Calculated properties

Task: estimate the vdW-DF-cx result for the K_Sr defect in Sr6TiO8 (space group Fm-3m) (1 in 12).
Answer: largest spin moment on one atom 0.152 μB

Task: estimate the LDA result for Cl substituting for N (site 4 of 7) in Ta2Nb3V2N7 (space group P3m1) (14.3% Cl) (remark: doubtful).
Answer: largest spin moment on one atom 0.000 μB

Q: What does PBEsol give for Ba3Mn2WO9 (space group P-3m1)?
A: The largest spin moment on one atom is 3.369 μB.

Q: What does EV93 give for KUF6 (space group R-3)?
A: The largest spin moment on one atom is 1.076 μB.